{"compound": "(101)-oriented alpha-cristobalite SiO2 with 4.9 Q3 Si-OH surface sites per nm²", "system": "band of the Si-O stretch of OH bonded to Hf and Si (one mode per cell) at the reacting site before the step Hf-O-H* + SiMe3(NMe2) → Hf-O-SiMe3* + HNMe2 (earlier: HfCl4 binds at O-H and loses Cl as HCl, then H2O replaces the grafted group's Cl with OH, releasing HCl (three times)), cell area 1.6 nm²", "method": "r2SCAN+rVV10", "remark": "not checked against measurements", "IIR per cell (E ⊥ surface) [km/mol]": 31}
{"compound": "H-terminated Si(111) (apart from the reaction site)", "system": "band of the symmetric Si-H stretch of SiH3 bonded to Si (2 modes per cell) at the reacting site after the step Si2H6(g) → SiH3* + SiH3* (at two neighbouring top atoms (bare Si and bare Si)), cell area 1.2 nm²", "method": "r2SCAN+rVV10", "remark": "not checked against measurements; the product may have lower forms", "IIR per cell (E ⊥ surface) [km/mol]": 36}